| Crystal | Space group | System | Functional | Result |
|---|---|---|---|---|
| Ho4Tl5 | P63/mcm | (30-34) surface | r2SCAN | surface energy 0.92 J/m² |
| Bi2Pt2Sr | P21/m, No. 11 | - | r2SCAN | magnetic moment 0.00 μB per atom |